Computed values

1. Cs2SrF4 [I4/mmm]: DFT (PBEsol) enthalpy of formation -3.20 eV atom⁻¹
2. RhAlH6 [R-3m]: r2SCAN meta-GGA ρ_calc 4.207 g/cm3, mean nearest-neighbor separation 1.695 angstrom, lattice parameter a 4.031 angstrom, c-axis length 11.44 angstrom, ⟨d⟩ from the Al site to its 12 NNs 2.220 angstrom